First-principles data

orthorhombic diantimony triselenide (space group Pnma, no. 62), Br at the Se position, 4c site, 3-fold coordinated by antimony, average site–Sb distance 2.76 Å | r2SCAN+rVV10 | Bader charge on Br for defect charge state q = +1 -0.53 e | Bader charge on Br for defect charge state q = -1 -0.56 e